Computed values

- W (tungsten) (Pm-3n, no. 223), Fe_{W}, lowest-energy inequivalent site: RPBE on r2SCAN geometries magnetic moment of Fe 1.79 μB
- WN (tungsten mononitride) (Pm-3m, no. 221), Fe_{N}: RPBE on r2SCAN geometries magnetic moment of Fe 2.38 μB
- TiC (titanium carbide) (Fm-3m, no. 225), vacancy-assisted Fe migration, substitutional on the C site, paired with V_C: optB86b-vdW on r2SCAN geometries magnetic moment of Fe (at the transition state) 0 μB